Simulation summary

Within r2SCAN+rVV10, rock salt Al0.75Sc0.25N with Ca on 8.33% of the cation sites and Ti on 8.33% of the cation sites (stress-free, one quasi-random Al28Sc12Ti4Ca4N48 cell) is found to have an effective coordination number of Ti of 5.7, an average bond length of Ti of 2.076 angstrom, an effective coordination number of N of 5.5 and an average bond length of N of 2.097 angstrom.